First-principles data

[RPBE//rev-vdW-DF2] IrCl(CO)3* + O* → IrCl(CO)2* + CO2* on Ir(111) (remark: the saddle is only one stage's, and another may be higher; DFT didn't follow the whole path): activation energy relative to the separately adsorbed reactants = 1.26 eV
[DFT-r2SCAN] non-crystalline In–Ga–Zn oxide with [In]:[Ga]:[Zn] = 4:1:1, O atom (bonded to 3 In and 1 Zn; 3.18 Å from the defect) at an O vacancy holding one H (charge +1; as H on metal; the missing O was bonded to 4 In; nearest metals In at 2.0 Å, In at 2.3 Å, In at 2.6 Å, In at 2.6 Å and In at 3.5 Å) (remark: such values missed their lab check; a learned potential made the glass): ¹⁷O C_Q = 1.70 MHz, η (EFG) = 0.45
[r²SCAN+rVV10//rev-vdW-DF2] the reaction MoCl4* + Al* → MoCl3* + AlCl* on Mo(110) (remark: the same calculation in rev-vdW-DF2 missed its lab check; the saddle is only one stage's, and another may be higher; DFT didn't follow the whole path): activation energy relative to the separately adsorbed reactants = 0.68 eV
[r²SCAN+rVV10] adsorbed rhodium cluster of 5 atoms on single-layer MoTe2, lowest heaped or upright form: shortest Rh-Rh internuclear distance in the cluster = 2.44 Å, shortest distance to a surface Te atom = 2.44 Å, Σq_Bader over the cluster atoms = -0.70 e, Hirshfeld net spin population N↑ − N↓ of the cluster = 4.2 Bohr magnetons, adhesion energy from a single-point free-cluster reference at the supported geometry (positive if bound) = 7.31 eV
[rev-vdW-DF2//r²SCAN+rVV10] bare (110) face of tungsten, reaction [C2H3O2]* + Ta(NMe2)5 → NMe2* + [C2H3O2]Ta(NMe2)4* (Ta(NMe2)5 = pentakis(dimethylamido)tantalum) at a full inhibitor layer of acetic acid (bound by AcOH → C2H3O2* + ½ H2; 7.4 per nm²), 1.48 nm² cell (remark: not checked against measurements; a surface atom is drawn up, over an unknown barrier; from a constrained structure, not a true saddle): transition-state energy relative to the separated reactants = 7.58 eV, activation barrier from the adsorbed state = 8.12 eV
[DFT-HSE06] HfO2 on InGa3Zn2O8 (both amorphous), Hf atom (bonded to 7 O at 2.06 to 2.30 Å; 5.7 Å into the amorphous HfO2 from the interface) in a stack (remark: one small model of the interface): net charge on Hf from ground-state IAO population analysis = 1.58 e
[DFT-HSE06] alpha-quartz SiO2 in P3221, Ag on Si's site, charge 0, spin 1/2, about C2 symmetry, nucleus: Si with 4 O at 1.61 to 1.65 Å, 1.65 Å from the atom with the most spin, mean of 2 alike (remark: HSE06, which gave the structure, may spread the hole too far; the isotropic part lacks core polarization): weakest principal silicon-29 hyperfine coupling = 16.6 MHz, intermediate-magnitude principal value of the ²⁹Si hyperfine tensor = 21.2 MHz, ²⁹Si HF tensor principal value A_ii (largest in magnitude) = 21.7 MHz
[HSE06 on r²SCAN geometries] non-crystalline In–Ga–Zn oxide with [In]:[Ga]:[Zn] = 3:1:2, O atom (bonded to 1 In, 1 Ga and 1 Zn; 3.78 Å from the defect) at interstitial H (charge +1; as a hydroxyl; nearest metals Ga at 2.7 Å, In at 2.8 Å, In at 2.8 Å, In at 2.8 Å and Zn at 2.9 Å) (remark: such values missed their lab check; a learned potential made the glass; includes a lasting rearrangement of the glass): ¹⁷O C_Q = 6.00 MHz
[PBEsol ΔSCF on r²SCAN+rVV10 geometries] pristine RuAl (110) facet, surface Ru atom (bonded to 6 Al and 4 Ru, and to F of the adsorbate; level with the adsorbate-free surface's top heavy atom; one of 3 alike) beside reacted SF4 (split into FS (on Ru), F (on Al) and 2 × F (on Al and Ru)), coverage 1.00 per nm² (remark: its lab check passed, but had no case like this; other products may be lower): Ru 3d5/2 CLS relative to the substrate component = -0.17 eV
[PBEsol ΔSCF on r²SCAN+rVV10 geometries] hydroxylated α-Al2O3(0001) surface with 15.3 bridging OH groups per nm², surface Al atom (bonded to 5 O, and to S of the adsorbate; 0.8 Å below the adsorbate-free surface's top heavy atom) beside the adsorbed product of the step OH* + EtSH → SEt* + H2O, coverage 0.73 per nm² (remark: its lab check passed, but had no case like this; the product may have lower forms): Al 2p3/2 CLS relative to the substrate component = 0.20 eV
[r²SCAN+rVV10] GeH4 on hydroxylated hexagonal La2O3(0001) at 10.0 OH nm⁻², coverage 0.83 per nm², intact (remark: one of several forms of this termination; the surface is metastable, as it has a lower form): net Bader charge of the adsorbate = -0.01 e, vacuum level shift ΔE_vac due to adsorption = 0.15 eV
[r²SCAN on HSE06 geometries] silicon, chromium at an interstitial site next to a substitutional germanium impurity, charge +1, spin 5/2, about C2v symmetry, nucleus: Cr with 9 Si at 2.47 to 2.76 Å and 1 Ge at 2.78 Å, part of the defect and with the most spin (remark: not checked against measurements): C_Q(⁵³Cr) = 0.12 MHz
[ωB97M-V/C-PCM//B3LYP-D4] H3O⁺-assisted cleavage of the Si–Ge bond by HF in water for the Si(GeH3)(OH)2-GeH3 cluster model of SiGe, 3 further explicit waters, etchant at 1 mol/L, its parts already together, associative path (remark: this method missed its lab check; the change with temperature is unreliable; ωB97M-V's barriers for Ge and SiGe are far above those from measured etch rates): lg(k/s⁻¹) per bond from Eyring theory at 80 °C and c(preassociated etchant) = 1 mol/L = -2.7
[transition-state theory on ωB97M-V//PBE0-D3(BJ)] gas-phase reaction Cr(hfac)3 + H2O → Cr(OH)(hfac)2 + Hhfac, hfac: hexafluoroacetylacetonato (remark: not checked against measurements; the saddle lies below the separated products; the barrier from the reactants' complex may be much higher): base-10 logarithm of the per-molecule reaction rate in s⁻¹ at 200 °C and p(co-reactant) = 100 Pa = -7.8, base-10 logarithm of the per-molecule reaction rate in s⁻¹ at 300 °C and p(co-reactant) = 100 Pa = -6.0, base-10 logarithm of the per-molecule reaction rate in s⁻¹ at 400 °C and p(co-reactant) = 100 Pa = -4.6
[r²SCAN+rVV10] TiN(100) (clean surface), reaction MoOCl4 → MoOCl3* + Cl* at a full inhibitor layer of butylphosphonic acid (bound by BuPO3H2 → PC4H10O3* + ½ H2; 5.6 per nm²), less one molecule per cell,, 1.78 nm² cell (remark: not checked against measurements; a product has no bond to the surface, and might desorb): reaction energy with the products still adsorbed, referenced to the separated reactants = -2.14 eV
[harmonic transition-state theory on optB88-vdW//rev-vdW-DF2] CHCCH* decomposition to CHC* + CH* on an Si-terminated PtSi(011) slab with axes labelled so that b < a < c (remark: the same calculation in rev-vdW-DF2 missed its lab check on barriers): log10(k_1/s⁻¹), forward step, T = 200 °C = -17.3, log10(k_1/s⁻¹), forward step, T = 300 °C = -11.8, log10(k_1/s⁻¹), forward step, T = 400 °C = -7.9